Task: estimate the PBE result for Pb$_4$TeSe$_3$ in Pm$\bar{3}$m, No. 221.
Answer: mass per unit volume 7.867 g/cm3, mean nearest-neighbor separation 3.158 angstrom, unit cell dimension a 6.315 angstrom, average distance from Te to its 6 nearest neighbors 3.158 angstrom and average distance from Se to its 6 nearest neighbors 3.158 angstrom